HSE06 on r2SCAN geometries run on a-InGaO (In:Ga = 1:5), Ga atom (neighbours O at 1.78, 1.85 and 1.95 Å; H at 1.53 Å; nearest metal Ga at 3.17 Å; 1.53 Å from the defect) at an O vacancy holding two H (charge 0; as two H on metals; the missing O was bonded to 1 In and 2 Ga; nearest metals Ga at 1.6 Å, Ga at 2.1 Å, In at 2.4 Å, Ga at 3.2 Å and Ga at 3.6 Å) (remark: such values missed their lab check; a learned potential made the glass; the sign means little, as η is near 1) finished: quadrupole coupling C_Q of ⁷¹Ga = -28.3 MHz, field-gradient asymmetry η = 0.92